Computed values

RhCu2Al4 (Cmmm), Mn substituting for Cu, 1 in 8 by GGA-PBEsol → density of states within about 0.4 eV of the Fermi level 0.316 states/eV per atom
AlGa3P2Sb2 (Pm) by GGA-PBEsol → formation energy -0.23 eV per atom